compound, case, method, remark, "C-13 isotropic hyperfine constant (A_iso) on the maximum-spin atom, charge state +1 [MHz]"
interstitial C near the interface of SiO2 on the polar faces of 4H-SiC (model 3), "5.4 Å into the 4H-SiC from interface 2, the C face, (000-1), of 4H-SiC against SiO2, bonded to 1 C + 2 Si at charge +2, bonded to 4 Si at charge -2", HSE, one site in one model; this method missed its lab check, 29.7